[r²SCAN on r²SCAN+rVV10 geometries] monoclinic HfO₂(1̄11) fluorinated to 18.3 F atoms/nm², Si atom (bonded to 4 O) of intact adsorbed Si(OEt)4, surface coverage 0.76 nm⁻² (remark: the surface is metastable, as it has a lower form; a bond of the surface opens): Bader charge of Si (ground state) = 3.18 e, Bader charge of Si (with the core hole, counting its charge) = 3.39 e, adsorbate's gain of Bader electrons with the core hole (which overstates the charge transfer) = 0.09
[r²SCAN ΔSCF] amorphous InGaZnO₄ quenched at 3 K/ps, Zn atom (neighbours O at 1.90, 1.94, 1.98 and 2.06 Å; nearest metal Ga at 2.74 Å; 2.34 Å from the defect) at interstitial H (charge +1; as a hydroxyl; nearest metals Zn at 2.3 Å, Zn at 2.4 Å, Zn at 2.5 Å, Ga at 2.6 Å and In at 2.9 Å) (remark: not checked against measurements; a learned potential made the glass; includes a lasting rearrangement of the glass; without the cell's charged background, about 0.2 eV higher per unit of positive charge): core-level Zn 2p binding-energy shift (relative to its element's mean in the defect-free film) = 0.39 eV
[transition-state theory with Eckart tunneling on ωB97M-V//ωB97X-D3(BJ)] gas-phase reaction GeH₄ + PH₃ → GeH₃PH₂ + H₂ (remark: this method missed its lab check on rates): log10 of the rate constant in cm³ molecule⁻¹ s⁻¹ (100 °C, high-pressure limit) = -47.5, log10 of the rate constant in cm³ molecule⁻¹ s⁻¹ (200 °C, high-pressure limit) = -40.4, log10 of the rate constant in cm³ molecule⁻¹ s⁻¹ (300 °C, high-pressure limit) = -35.5, log10 of the rate constant in cm³ molecule⁻¹ s⁻¹ (400 °C, high-pressure limit) = -31.9
[rev-vdW-DF2] α-cristobalite SiO2(101) with 4.9 single silanols per nm², band of the Si-O stretch of OH bonded to Si (mixed with the motion of the slab's own bonds; the higher in wavenumber of 2 such; 2 modes per cell) at the reacting site after the step O-Hf(C5H5)(OH)2* + H2O → O-Hf(OH)3* + CpH (earlier: HfCp(NMe2)3 binds at O-H and loses NMe2 as HNMe2, then H2O replaces the grafted group's NMe2 with OH, releasing HNMe2 (twice)), 1.6 nm² cell (remark: the product may have lower forms): mean length of the stretching bonds = 1.633 Å
[hybrid DFT (HSE06)] wurtzite GaN (P63mc), Cd on Ga's site, charge 0, spin 1/2, about Cs symmetry, nucleus: N with 3 Ga at 1.94 to 1.95 Å and 1 Cd at 2.26 Å, with the most spin: principal ¹⁴N hyperfine value (smallest in size) = -6.31 MHz, principal ¹⁴N hyperfine value (middle in size) = -6.35 MHz, principal ¹⁴N hyperfine value (largest in size) = 74.6 MHz, core-polarization part of the isotropic ¹⁴N hyperfine coupling = -27.6 MHz
[harmonic transition-state theory on RPBE//rev-vdW-DF2] the reaction NbCl5* + Si* → NbCl4* + SiCl* on Si-terminated NbSi2(10-12) precovered with 13.7 Si per nm², 1.53 nm² cell (remark: a ligand has nearly left the adsorbed molecule; the surface itself rearranges; the layer has a lower arrangement that the search missed; may be too fast, as any rise to the separated fragments isn't counted): log10 of the forward rate constant in s⁻¹ (200 °C, per site at unit coverages) = 4.4, log10 of the forward rate constant in s⁻¹ (300 °C, per site at unit coverages) = 5.8, log10 of the forward rate constant in s⁻¹ (400 °C, per site at unit coverages) = 6.9
[ωB97X-D3(BJ)] transition state for the gas-phase silylation reaction Rh(CH₂CHCH₂)₃ + Si₂Cl₆ → Rh(CH₂CHCH₂)₂(SiCl₃) + SiCl₃CH₂CHCH₂, singlet-state reaction: Si-C distance (forming bond) = 1.88 Å, Si-C Mayer bond order (forming bond) = 1.05
[r²SCAN+rVV10] (0001)-oriented α-Al₂O₃ with a hydroxylated surface (15.3 bridging OH sites/nm²), band of the O-H stretch of OH bonded to two Al (3 modes per cell) at the reacting site after the step O-H* + (O)2MoF4* → (O)3MoF3* + HF (earlier: MoF6 binds at O-H and loses F as HF, then the grafted group loses F as HF to another O-H), simulation cell of 1.4 nm² (remark: such values missed their lab check in r2SCAN+rVV10; the product may have lower forms): harmonic wavenumber of the band's lowest mode = 3792 cm-1, harmonic wavenumber of the band's highest mode = 3830 cm-1, harmonic wavenumber (as seen by a field normal to the surface) = 3809 cm-1, harmonic wavenumber (as seen by a field parallel to the surface) = 3803 cm-1
[hybrid DFT (HSE06)] Dy2O3 (Ia-3), Fe on Dy's site, on the 8a site with 6 O neighbours at a mean 2.28 Å: distance from the Fe atom to its nearest neighbour, O (charge 0) = 2.11 Å, displacement of the Fe atom from the lattice site (charge 0) = 0.00 Å, distance from the Fe atom to its nearest neighbour, O (charge -1) = 2.23 Å, displacement of the Fe atom from the lattice site (charge -1) = 0.02 Å
[optB88-vdW//rev-vdW-DF2] surface-bound SiF on the (100) facet of rhodium, A = 1.16 nm²: mean formation energy per adsorbate (13.8 per nm², against HF(g), SiH4(g) and H2(g)) = -2.87 eV
[PBEsol on rescaled r²SCAN geometries] TiAlN2 (I41/amd), interstitial He, most stable site, He taken from He gas (remark: not checked against measurements): solution energy (without zero-point energy) = 5.03 eV, solution energy (with zero-point energy from r2SCAN) = 5.19 eV
[ωB97M-V/SMD//B3LYP-D4 with 12 explicit outer waters] [Cu(C₆H₁₈N₄)(H₂O)]2+ (solvent: water), square pyramidal, doublet, ligand bound by 4 amine N; ligand, in any protonation state: triethylenetetramine: total intrinsic atomic orbital charge on the outer waters = 0.27 e
[DFT (r2SCAN)] InP, defect pair of Mg on the In site and O on the P site, charge 0, C3v symmetry, local vibrational mode: the 2nd highest of 4, 2-fold degenerate, in a phonon gap (remark: its lab check passed, but had no case like this): harmonic wavenumber = 257 cm-1, harmonic wavenumber (64-site cell, one k-point) = 268 cm-1, harmonic wavenumber (¹⁸O in place of ¹⁶O at the defect's O) = 249 cm-1, harmonic wavenumber (²⁶Mg in place of ²⁴Mg at the defect's Mg) = 257 cm-1
[optB86b-vdW on r²SCAN geometries] OsAl (Pm3̄m), vacancy-mediated Sn diffusion, on the Al sublattice, in a pair with one Al vacancy (remark: not checked against measurements; in the lowest pair an atom of Os has filled the Al vacancy and left its own site empty): solute-vacancy binding energy (positive if they attract) = 0.49 eV
[PBEsol ΔSCF on r²SCAN+rVV10 geometries] bare (0001)-oriented cobalt surface, C atom (in C5MoO5; bonded to O and Mo, and to 2 Co of the surface) of the adsorbed product of the step Mo(CO)6 → Mo(CO)5* + CO*, surface coverage 1.19 nm⁻² (remark: not checked against measurements; the product may have lower forms): core-level C 1s binding-energy shift (relative to C bonded to O and Mo in gaseous hexacarbonylmolybdenum, after adding the adsorbate-free surface's work function) = -2.67 eV
[DFT (r2SCAN)] Ti substituting for Ni at the (011) twin boundary in MnP-type NiSi, 1.51 solute atoms per nm²: shortest Ti-Si distance = 2.47 Å, shortest Ti-Ni distance = 2.60 Å, Bader charge of the Ti solute = 1.31 e, expansion normal to the boundary, relative to the clean one = 0.09 Å